Computed values

r2SCAN+rVV10 gives one H2O molecule in ordinary-density a-SiO2 constructed with a bond-switching algorithm (single-cell bottleneck in a ring containing 7 silicon and 7 oxygen atoms, center-to-nearest-atom distance 2.33 Å in the pristine glass, closest approach 1.80 Å between H and O, evaluated at the transition state) (remark: the glass is a bond-switching model) a QTAIM charge of the molecule of -0.01 e, a max. bond length (molecule) of 0.969 Å, a largest single-atom displacement of the glass network of 0.34 Å and a ΔE_strain of the amorphous host of 0.35 eV.

HSE06 on r2SCAN geometries gives an O atom (bonded to 4 In at 2.13 to 2.26 Å) in amorphous In-Zn oxide (In:Zn = 2:1) (defect-free, quenched sample 1) (remark: such values missed their lab check; a learned potential made the glass) a NQCC C_Q for ¹⁷O of 1.32 MHz.